Computed values

r²SCAN gives interstitial carbon (C_i) diffusion in Ti (No. 194) (highest-energy transition state of (001) in-plane migration, C neighboring 6 Ti) a minimum C-Ti distance of 2.02 angstrom, a separation of the carbon atom from the closest ideal C-neighboring titanium lattice site of 1.47 angstrom and a C hop length of 1.45 angstrom.